{"compound": "a 6-atom Bi cluster on bare MgO(100)", "system": "lowest heaped or upright form", "method": "r2SCAN+rVV10", "shortest Bi-Bi distance within the cluster [Å]": 3.00, "shortest distance to a surface O atom [Å]": 3.20, "net Bader charge on the cluster [e]": -0.06, "net Hirshfeld spin moment on the cluster [μB]": 0.0, "adhesion energy against the free cluster frozen in this shape (positive if bound) [eV]": 1.16}